At the ωB97M-V//ωB97X-D3(BJ) level, the dissociative (e,2e) reaction of gas-phase Al(CF3)Cl2 leading to atomic Cl and rearranged Al(CF3)Cl⁺ (remark: not checked against measurements) shows a minimum energy thermochemically required for the reaction at 0 K of 11.40 eV.
At the CCSD(T)//ωB97X-D3(BJ) level, the gas-phase electron-impact dissociative ionization SbOF3 + e⁻ → O⁺ + SbF3 + 2e⁻ (remark: not checked against measurements) shows a minimum energy thermochemically required for the reaction at 0 K of 15.63 eV.
According to PBE0-D3(BJ)//ωB97X-D3(BJ), the gas-phase ion-pair formation e⁻ + IrHCl → IrH⁺ + Cl⁻ + e⁻ (remark: not checked against measurements) has a minimum energy thermochemically required for the reaction at 0 K of 8.67 eV.
According to CCSD(T)//ωB97X-D3(BJ), the gas-phase dissociative ionization e⁻ + AlH3(NMe3) → AlH2(NMe3) + H⁺ + 2 e⁻ (remark: not checked against measurements) has a minimum energy thermochemically required for the reaction at 0 K of 17.36 eV.
According to CCSD(T)//ωB97X-D3(BJ), the gas-phase dissociative electron attachment e⁻ + GeMe3F → GeMe3 + F⁻ (remark: not checked against measurements) has a minimum energy thermochemically required for the reaction at 0 K of 2.49 eV.
According to ωB97M-V//ωB97X-D3(BJ), the gas-phase dissociative ionization e⁻ + LuMe3 → LuMe2 + CH3⁺ + 2 e⁻ (remark: not checked against measurements) has a minimum energy thermochemically required for the reaction at 0 K of 12.64 eV.
At the PBE0-D3(BJ)//ωB97X-D3(BJ) level, the gas-phase dissociative electron attachment e⁻ + IrOF3 → IrOF2⁻ + F (remark: not checked against measurements) shows a minimum energy thermochemically required for the reaction at 0 K of -0.03 eV.
According to B2GP-PLYP-D3(BJ)//ωB97X-D3(BJ), the gas-phase ion-pair dissociation e⁻ + CClBrI2 → CBrI2⁺ + Cl⁻ + e⁻ (remark: not checked against measurements) has a minimum energy thermochemically required for the reaction at 0 K of 6.75 eV.